Simulation summary

Experimentally, unstrained BN (hexagonal, P63/mmc) has a band gap of 5.9 eV. According to GW (G0W0 from r2SCAN), h-BN [P63/mmc] (-1.5% uniaxial strain along [1-100]) has a computed band gap of 6.09 eV.
According to optB88-vdW, ordered Cd0.75Zn0.25Se [#160] has a computed band gap of 0.40 eV.
According to HSE06 hybrid DFT, Cs2PdH4 [#136] (+3.6% uniaxial strain along [001]) has a computed band gap of 4.13 eV.
At the HSE06 hybrid DFT level, CaMg2Ni2 [#139] shows a computed band gap of 0.00 eV.
At the r2SCAN meta-GGA level, RbCs4AuP2 [#166] shows a computed band gap of 1.10 eV.
According to DD-r2SCANH, Sr2Hf2ZrO8 [#12] has a computed band gap of 7.14 eV.
In experiments on Co2Si (Pnma), the band gap is 0 eV (metallic, no gap). According to optB86b-vdW, dicobalt silicide [#225] has a computed band gap of 0.00 eV.
At the r2SCAN+rVV10 level, Mg3Nb2O8 [#166] (on the lattice of Mg3V2O8) shows a computed band gap of 4.80 eV.
At the MN12-SX level, Sc3InGaN5 [Imm2] shows a computed band gap of 2.38 eV.
According to r2SCAN meta-GGA, SrMgAsO4F [#15] (on the lattice of CaMgAsO4F) has a computed band gap of 5.32 eV.
At the HSE06 hybrid DFT level, Cu3O [#182] shows a computed band gap of 0.00 eV.
According to evGW0@r2SCAN, CsRbGeBr4 [#107] (+2% biaxial strain in the (110) plane, other dimensions held) has a computed band gap of 2.58 eV.
At the PBEsol+SOC level, CsZn4BiAs2 [#123] (+1% uniaxial strain along [001]) shows a computed band gap of 0.00 eV.
At the r2SCAN meta-GGA level, Ca4Al3GaO10 [#12] shows a computed band gap of 4.06 eV.
At the HISS+SOC level, In5P2As2Sb [#8] (+0.8% uniaxial strain along [100]) shows a computed band gap of 0.75 eV.
At the HISS+SOC level, TaWMoAs3 [R3] shows a computed band gap of 0.00 eV.
At the r2SCAN meta-GGA level, Sr2ZrO3F2 [#129] shows a computed band gap of 4.23 eV.
According to r2SCAN meta-GGA, BaRh6Si4 [#187] has a computed band gap of 0.00 eV.
At the DFT-LDA level, SnGe3 [P-4m2] shows a computed band gap of 0.00 eV.
At the DD-r2SCANH level, Cs2K2Mg4SbAs3 [#107] (+0.75% biaxial strain in the (001) plane) shows a computed band gap of 2.10 eV.
At the MN12-SX level, Cs2PbI4 [C2/m] shows a computed band gap of 3.25 eV.
In the lab, CuInS2 (I-42d) shows a band gap of 1.53 eV (chalcopyrite). At the GW (G0W0 from HSE06) level, roquesite (copper indium disulfide) shows a computed band gap of 1.04 eV.
At the HSE06 hybrid DFT level, InAl3P2Sb2 [#8] shows a computed band gap of 1.31 eV.
According to HSE06 hybrid DFT, Ti4RhAg [#123] has a computed band gap of 0.00 eV.
According to HSE06 hybrid DFT, Mg2SnGeN4 [Pmn21] (-1.5% uniaxial strain along [100], other dimensions held) has a computed band gap of 2.86 eV.
According to SCAN+rVV10, Mg4Ag3In [#123] has a computed band gap of 0.00 eV.
At the PBEsol+D3 level, AgZnSO4F [#15] (on the lattice of NaZnSO4F) shows a computed band gap of 2.52 eV.
According to PBEsol+DMFT, TaNbAsN [#7] has a computed band gap of 0.00 eV.
At the HSE12s level, W2PtPd3 [Pmm2] shows a computed band gap of 0.00 eV.
In the lab, BiOF (matlockite (PbFCl) type, P4/nmm) shows a band gap of 3.6 eV. At the HSE06 hybrid DFT level, bismuthyl fluoride [#186] shows a computed band gap of 3.98 eV.
At the PBEsol+DMFT level, InFeF6 [#2] shows a computed band gap of 5.86 eV.
According to AM05, ZnNi2AuN [#123] has a computed band gap of 0.00 eV.